compound  case  theory  remark  defect-induced Ga 2p XPS binding energy shift in the initial-state approximation, averaged over 2 atoms located 3.4 Å from the center of the defect [eV]
Si3N4/GaN stack with interfaces on the polar GaN faces  interstitial H (charge +1; 5.2 Å into the GaN from the interface at the N face (000-1) of GaN; nearest its centre are H at 0.0 Å, N at 1.0 Å and Ga at 1.9 Å) in a stack  PBEsol on HSE06 geometries  atoms' shifts narrowly missed their lab check; one small model of the interface  0.39